Computed values

We ran r2SCAN+rVV10 and r2SCAN on cubic ordered Cd0.25Zn0.75Te (P-43m) (remark: signs depend on the cell's orientation) and found that its piezoelectric constant e14 is -0.01 C m⁻².